Computed values

| Formula | Case | Theory | Remark | Solution energy (taking up monoclinic NbON and giving off monoclinic ZrO2) [eV per Nb] |
|---|---|---|---|---|
| freestanding (101)-oriented tetragonal ZrO₂ (P42/nmc) thin film with a thickness of 6 cation layers | indexed on a 3.6 × 3.6 × 5.2 Å cell, bare, doped with 1 Nb for Zr and 1 N for O per 45 Å² cell, dopants in the second cation layer | one-shot HSE06 on r2SCAN+rVV10 orbitals and geometries | not checked against measurements | 0.413 |